An O atom (bonded to 3 In and 1 Zn; 3.40 Å from the defect) at an O vacancy (charge +2; the missing O was bonded to 3 In; nearest metals In at 2.3 Å, In at 2.4 Å, In at 2.5 Å, Zn at 3.2 Å and In at 3.4 Å) in a-InGaZnO (In:Ga:Zn = 2:1:2) was studied in HSE06 on r2SCAN geometries (remark: such values missed their lab check; a learned potential made the glass; includes a lasting rearrangement of the glass), where its ¹⁷O QCC (C_Q) equals -3.36 MHz.
Within HISS, In on Hf's site near the interface of amorphous HfO2 on amorphous In3GaZn2O8 (0.7 Å into the amorphous HfO2 from interface 2, at a site bonded to 8 O) (remark: one site in one model; includes a wider rearrangement of the stack; involves a charge at which the stack's own anions bond to each other; the same calculation in HSE06 missed its lab check) is found to have a thermodynamic charge-state transition energy (+1/-1) measured from the valence band top of amorphous In₃GaZn₂O₈ of 1.54 eV.
the reaction CH₃C(O)O* + O* → CH₂C(O)O* + OH* on the Rh(100) surface was studied in rev-vdW-DF2 (remark: this method missed its lab check), where its Ea relative to separately adsorbed reactants equals 0.98 eV.
a shorted FeCAP made of (111)-oriented Pca21 ZrO₂ and Ru(0001) electrodes (6 cation planes thick, hcp Ru strained to fit the film, abrupt single-domain model, polarization counted from cubic fluorite, with 1/2 O added and 1/2 H added for each outermost cation at its top interface, polarized away from the top interface) was studied in r2SCAN+rVV10 (remark: not checked against measurements), where its out-of-plane polarization ratio P_mid-film/P_bulk equals 97 %.
Within PBEsol, the band of the O-H stretch of OH bonded to Si (one mode per cell) at the reacting site after the step O-HfI3* + NH3 → O-HfI2(NH2)* + HI (earlier: HfI4 binds at O-H and loses I as HI) on (101)-oriented alpha-cristobalite SiO₂ with 4.9 Q3 Si-OH surface sites per nm² (1.6 nm² cell) (remark: such values missed their lab check in r2SCAN+rVV10; another conformer than in r2SCAN+rVV10; the product may have lower forms) is found to have a harmonic wavenumber of 3640 1/cm.
A surface Al atom (bonded to 3 N; 2.1 Å below the adsorbate-free surface's top heavy atom) beside reacted InMe3 (split into C2H6In (on Al and F) and CH3 (on Al)) on AlN(0001), with three F for every four top Al atoms (coverage 1.00 per nm²) was studied in r2SCAN+rVV10 (remark: the slab has an unscreened polarization field; other products may be lower), where its length of the shortest aluminum–nitrogen bond equals 1.82 angstrom and its maximum bond distance r_max(Al–N) equals 1.83 angstrom.
Within r2SCAN+rVV10, a C atom (bonded to 3 H and Si; one of 3 alike) of intact adsorbed SiMe3(NMe2) on Si₀.₅Ge₀.₅(100)-p(2×2) (clean, asymmetric-dimer model) (coverage 0.82 per nm²) (remark: one random arrangement of the alloy) is found to have a bonded C–H distance of 1.09 angstrom, a bonded C–Si distance of 1.86 angstrom and a height relative to the topmost heavy atom of the surface before adsorption of 2.5 angstrom.
Within r2SCAN, S on N's site at the threading edge (a-type) dislocation in GaN (P63mc) (Burgers vector 1/3⟨11-20⟩, line along [0001], glide plane (1-100), core structure: 8 ring, one defect per 10.4 Å of line) (remark: this method missed its lab check in Si; the clean core has a lower form, which was corrected for; the core shifts or is rebuilt, so it depends on the defects' spacing) is found to have a defect–dislocation binding energy at EF = EV + 0.5 eV, positive for attraction of 2.04 eV and a defect–dislocation binding energy at EF = EV + 2.03 eV, positive for attraction of 3.03 eV.
C₂H₆ adsorbed on the Ir(100) surface was studied in r2SCAN+rVV10//rev-vdW-DF2 (remark: the same calculation in rev-vdW-DF2 missed its lab check), where its adsorption energy E_ads (negative = bound) equals -0.40 eV and its E_f (vs. CH₄(g), H₂(g)) equals 0.41 eV.
TaIr (Pmma, #51) was studied in r2SCAN+SOC (remark: not checked against measurements; the lattice has imaginary phonons at 295 K in one or more functionals), where its Sharvin conductance per unit area through the (111) plane equals 0.938 ×10¹⁵ S/m² and its direction-averaged specific Sharvin conductance equals 0.794 ×10¹⁵ S/m².
Within rev-vdW-DF2, solid Fe(C19H33)(C5H5) (C19H33 has SMILES CCCCCCCCCCCCCCc1ccc[cH-]1) (molecular crystal, space group C2/c, 4 formula units per primitive cell) is found to have an average length of the Fe–C bonds of 2.036 angstrom, a closest approach of carbon and hydrogen atoms in different molecules of 2.55 angstrom, an intermolecular d_min(H···H) of 2.26 angstrom, an intermolecular d_min(C···C) of 3.45 angstrom and a closest approach of iron and carbon atoms in different molecules of 4.21 angstrom.
Within RPBE on rescaled r2SCAN geometries, carbon trapped by the silicon vacancy in RhSi (Pnma, #62) (C next to 5 Rh, including the vacancy's formation, C taken from diamond, removed Si referred to the pure element) (remark: not checked against measurements) is found to have a solution energy without ZPE correction of 4.01 eV.
the reaction Al(N(CH3)2)2(Cp)* → Al(N(CH3)2)(Cp)* + N(CH3)2* on Al-terminated D023-ZrAl3(110) was studied in rev-vdW-DF2 (remark: this method missed its lab check), where its activation energy from the adsorbed reactant equals 0.47 eV and its Ea,app (from the gas-phase reactant) equals -2.61 eV.
Vacancy-mediated migration of Ir in MoSi₂ (I4/mmm, #139) (on Mo's site, paired with a vacancy of Mo) was studied in RPBE on r2SCAN geometries (remark: not checked against measurements; an upper bound; activation energies built on it missed their lab check), where its barrier to migration parallel to the (001) plane equals 5.72 eV, its upper bound on the migration barrier for three-dimensional diffusion equals 8.63 eV and its peak energy of the highest impurity–vacancy exchange step, measured from the most strongly bound impurity–vacancy pair equals 4.06 eV.
Within RPBE, an ordered alloy with Be substituting for 1 of 16 Ge atoms in Ge (Fd3̄m, #227) (neutral Ge15Be cell of symmetry F-43m, in shear on (111) along [11-2], other stresses relaxed) is found to have a true shear stress τ at γ = 1.4% of 0.41 GPa, a true shear stress τ at γ = 3.5% of 0.98 GPa, a true shear stress τ at γ = 7% of 1.78 GPa, a true shear stress τ at γ = 10.5% of 2.55 GPa, a true shear stress τ at γ = 14% of 3.27 GPa and a true shear stress τ at γ = 17.5% of 3.94 GPa.
Within PBEsol ΔSCF on r2SCAN geometries, Ga incorporated on the Hf sublattice neighboring W incorporated on the Hf sublattice in HfZrO₄ (Pc, #7) (polar orthorhombic phase, Hf and Zr in alternate (001) planes, charge +1, atom: O with 1 Ga at 2.07 Å, 1 W at 2.18 Å and 2 Zr at 2.18 to 2.39 Å, 2.1 Å from the defect) (remark: such values missed their lab check) is found to have an O 1s binding energy shift with respect to the corresponding site in the pristine bulk of 0.05 eV and an O 1s binding energy minus its site-averaged value in the defect-free lattice of 0.27 eV.
The reaction 1/2 O2(g) → O(surface) on InP(110) surface carrying 0.7 adsorbed oxygen atoms per nm², with no adsorbates beforehand (1.47 nm² cell) was studied in RPBE//r2SCAN+rVV10 (remark: r2SCAN+rVV10 missed its lab check on metals; this coverage is unstable against its neighbours, or a lower structure was missed), where its ΔEr averaged over coverage from 0 to this value equals -1.56 eV.
Within r2SCAN+rVV10, one Ne atom in Al₃O₃N with an amorphous structure (at one cell's bottleneck, centred 1.84 Å from the nearest atom of the undisturbed glass, closest contact Ne to Al 2.04 Å, at the transition state) (remark: a learned potential made the glass; bonds of the glass change; what the saddle joins is unconfirmed; the barrier is only a lower bound for its path) is found to have a highest harmonic eigenfrequency of the guest with the glass immobilised of 450 1/cm and a 2nd highest harmonic vibrational wavenumber of the guest in the rigid glass of 320 1/cm.
Nb incorporated on the Mg sublattice in MgZnO₂ (Pmc2₁, #26) (an ordered alloy) was studied in HSE06 (remark: a less sure level), where its zero-phonon energy for hole capture at a centre of charge +2 equals 2.48 eV, its relaxation energy for hole capture in charge state +2 equals 1.30 eV, its mean phonon energy ħω for hole capture at q = +2 equals 74 meV, its HR factor S, lower limit (h⁺ capture, charge state +2) equals 17.7, its classical barrier ΔEb for non-radiative hole capture in the +2 charge state equals 0.27 eV and its Eem (radiative h⁺ capture, initial charge +2) equals 1.18 eV.
F-43m 3C-SiC with O impurities filling 3.12% of the C sites (N_O = 1.5×10²¹ cm⁻³) (periodic array of neutral dopants, at the undoped r2SCAN lattice, site symmetry 3m, no spin-orbit coupling) was studied in HSE06 on r2SCAN geometries (remark: this method missed its lab check; another form is close in energy, and other methods may prefer it), where its calculated Eg(charged) − Eg(neutral) for the undoped host with as many extra electrons in jellium equals -0.103 eV, its optical effective mass for the same electron doping modelled by a uniform neutralising background instead of dopants equals 0.393 m₀ and its unscreened plasma energy Ep of the undoped host with an equal conduction-electron density on a uniform positive background equals 3.25 eV.
An ordered monolayer of the sulfonic acid C4H10O3S (R-SO3H → RSO3* + ½ H2, R = butyl) on bare Ta(110) (5.21 molecules per nm², 2 per cell) was studied in r2SCAN+rVV10 on rev-vdW-DF2 geometries (remark: this kind of calculation missed its lab check; such changes were mostly too negative), where its change in work function after coating (Δφ) equals -2.89 eV.
Within r2SCAN, a Ga atom (bonded to 4 O; 3.19 Å from the defect) at an O vacancy holding two H (charge +2; as one H on metal and a hydroxyl; the missing O was bonded to 1 Ga and 3 Zn; nearest metals Ga at 1.7 Å, Zn at 2.1 Å, Zn at 2.3 Å, Zn at 2.9 Å and Ga at 3.4 Å) in amorphous GaZnO_x (Ga/Zn = 1/2) (remark: not checked against measurements; a learned potential made the glass; without the cell's charged background, about 0.2 eV higher per unit of positive charge; with the core hole its sign may differ) is found to have an initial-state Ga 1s core-level binding energy shift relative to the Ga average in the defect-free film of -0.27 eV and an initial-state Ga 1s core-level shift (CLS) from the same atom's binding energy in the pristine structure of 0.09 eV.
Within r2SCAN, a free-standing 0.57 nm thick (001) film of TaP (I41md) (4 atomic layers, unlike faces with the top one Ta-terminated, with 9 N atoms/nm² adsorbed in an ordered layer on the top face) (remark: not checked against measurements; for the clean film: magnetic here, unlike the bulk, perhaps spuriously) is found to have a nitrogen adsorption energy ΔE_ads per adatom (referenced to ½ N₂, negative if favorable, without zero-point correction) of -1.14 eV.
An ordered monolayer of the alcohol C10H5F17O (R-OH → RO* + ½ H2, R = 1H,1H,2H,2H-perfluorodecyl) on bare Ni(111) (3.21 molecules per nm², 1 per cell) was studied in r2SCAN+rVV10 on rev-vdW-DF2 geometries (remark: not checked against measurements; uncertain by about 0.2 μB), where its change in spin moment of the ferromagnetic slab upon adsorption equals -0.4 μB per molecule.
Within LAK on r2SCAN geometries, an O atom (bonded to 2 In and 1 Ga; 2.74 Å from the defect) at an O vacancy (charge +2; the missing O was bonded to 2 In and 1 Ga; nearest metals In at 2.2 Å, In at 2.2 Å, Ga at 2.9 Å, In at 3.1 Å and Ga at 3.2 Å) in amorphous In-Ga oxide (In:Ga = 2:1) (remark: such values missed their lab check; a learned potential made the glass) is found to have a ¹⁷O QCC (C_Q) of 4.87 MHz.
An O atom (bonded to 3 Ga; 2.44 Å from the defect) at interstitial H (charge -1; as a hydroxyl; nearest metals Ga at 2.4 Å, Ga at 2.5 Å, In at 2.6 Å, Ga at 3.0 Å and Ga at 3.1 Å) in amorphous InGaO_x (In/Ga = 1/5) was studied in r2SCAN (remark: such values missed their lab check; a learned potential made the glass; metals trap two of the electrons, and in HSE06 such forms are almost never as stable as charge +1), where its ¹⁷O QCC (C_Q) equals 6.27 MHz and its quadrupolar asymmetry parameter ηQ equals 0.31.
Within harmonic transition-state theory on r2SCAN+rVV10//rev-vdW-DF2, the decomposition of surface-bound MoO₂I₂ to surface-bound MoOI₂ and O on Mo(321) with 10.8 coadsorbed H atoms per nm² (1.11 nm² cell) (remark: the same calculation in rev-vdW-DF2 missed its lab check on clean surfaces' barriers; the layer rearranges into a higher form than its reference, and a lower one may exist; may be too fast, as any rise to the separated fragments isn't counted) is found to have a decadic logarithm of the reactive sticking coefficient at 300 °C in the absence of blocking by the layer of 0.0.
(Mg, Mo)-codoped w-AlN with Mg on 6.25% and Mo on 2.08% of cation sites (stress-free, one quasi-random Al44Mg3MoN48 cell, uniform polarization reversal through the layered hexagonal structure) was studied in r2SCAN+rVV10, where its mean anion displacement relative to the cations equals 1.165 angstrom and its effective charge per anion over the polarization reversal path equals -2.99 e.
Within RPBE//rev-vdW-DF2, atomic Cl adsorbed on Ni-terminated δ-Ni2Si(100) (axes b < a < c) precovered with 5.7 CO per nm² (1.05 nm² cell) (remark: the same calculation in rev-vdW-DF2 missed its lab check on clean surfaces) is found to have an adsorption energy E_ads (negative = bound) of -2.62 eV and a change in adsorption energy relative to the clean surface (positive = weaker binding) of 0.46 eV.
Within CCSD(T)//ωB97X-D3(BJ), the gas-phase formation of Mo(NH₂NH)I₃ and HI from MoI₄ and N₂H₄ by protonolysis (remark: the same calculation in ωB97M-V missed its lab check on transition metals' reaction enthalpies) is found to have an enthalpy of reaction at 298 K of 4.4 kJ mol⁻¹.
Within rev-vdW-DF2, the ligand dissociation Al(CH₃CH(CH₂)CH₃)2F(ad) → Al(CH₃CH(CH₂)CH₃)F(ad) + CH₃CH(CH₂)CH₃(ad) on Ni₂Al₃(101̄1) (Al-terminated) is found to have a r(Al···C) of the scissile bond in the transition structure of 2.40 angstrom, a ν_imag of the transition state (magnitude, slab frozen) of 23 1/cm, a Q_ads^TS (Bader, net) of -1.31 e and a zero-point vibrational energy correction to the forward reaction barrier of 0.03 eV.
A Zn atom (bonded to 3 O and 1 H; to 4 O without the defect; 1.74 Å from the defect) at an O vacancy holding one H (charge -1; as H on metal; the missing O was bonded to 1 Ga and 3 Zn; nearest metals Ga at 1.6 Å, Zn at 1.7 Å, Zn at 2.1 Å, Zn at 2.2 Å and Zn at 3.0 Å) in amorphous GaZnO_x (Ga/Zn = 1/5) was studied in r2SCAN (remark: not checked against measurements; a learned potential made the glass; it may ionize in a larger cell; metals trap two of the electrons, and in HSE06 such forms are almost never as stable as charge +1; without the cell's charged background, about 0.2 eV higher per unit of positive charge; with the core hole its sign may differ), where its initial-state Zn 1s core-level binding energy shift relative to the Zn average in the defect-free film equals 0.49 eV and its initial-state Zn 1s core-level shift (CLS) from the same atom's binding energy in the pristine structure equals 0.34 eV.